{"compound": "SnMg2S3", "space_group": "No. 71", "method": "r2SCAN", "hole mass (harmonic mean over directions) [m_e]": 0.239}
{"compound": "Co8Mn4Sm", "space_group": "No. 139", "method": "PBE", "lattice constant a [Å]": 8.386, "lattice constant c [Å]": 4.550}